We ran r²SCAN+rVV10 on a short-circuited W(110)/Hf$_{0.5}$Zr$_{0.5}$O$_2$(001)/W(110) capacitor with a polar Pca2_1 film (8 cation planes thick, ordered alloy, bcc W strained to fit the film, abrupt single-domain model, polarization counted from cubic fluorite, with 1/2 O removed and 1/2 F added for each outermost cation at its top interface, polarized away from the top interface) (remark: not checked against measurements) and found that its bulk-normalized out-of-plane polarization at the film's midplane is 112 %. We ran optB88-vdW on rev-vdW-DF2 geometries on an ordered monolayer of the thiol C11H24S (R-SH → RS* + ½ H2, R = undecyl) on clean TiN(100) surface (packing density 4.48 molecules/nm², 2 per supercell) (remark: not checked against measurements) and found that its energy change per molecule on reaction of the gas with the uncoated surface (negative if energy is released) is -2.51 eV. When atomic Si adsorbed on Si-terminated tetragonal MoSi2(112) precovered with 16.9 Si per nm² (1.24 nm² surface supercell) is calculated with r²SCAN+rVV10//rev-vdW-DF2 (remark: the same calculation in rev-vdW-DF2 missed its lab check on clean surfaces; the surface itself rearranges; the layer rearranges into a lower form than its reference), the formation energy referenced to gas-phase SiH$_4$ and H$_2$ is 0.01 eV and the coverage-induced change in adsorption energy from the clean surface (positive if weaker) is 0.08 eV. When a free pair of neutral magnesium and iridium atoms (pair energy minus the sum of the isolated-atom energies, lowest state found) is calculated with scalar-relativistic r²SCAN (remark: not checked against measurements; lacks spin-orbit coupling, which matters here), the interatomic potential energy U(r) at r = 1.5 Å is 11.17 eV, the interatomic potential energy U(r) at r = 1.6 Å is 6.827 eV, the interatomic potential energy U(r) at r = 1.8 Å is 1.613 eV, the interatomic potential energy U(r) at r = 2 Å is -0.596 eV and the interatomic potential energy U(r) at r = 2.2 Å is -1.448 eV.